Simulation summary

With DFT (r2SCAN), we obtain for HgNaPS4 (#82) a formation energy of -0.6 eV per atom.
Calculations on the Sn_Al defect (5-fold site) in Al3Pt4Ca2Si (#115) (1 in 12) with DFT-LDA yield a density of states within about 0.4 eV of the Fermi energy of 0.486 states/eV per atom.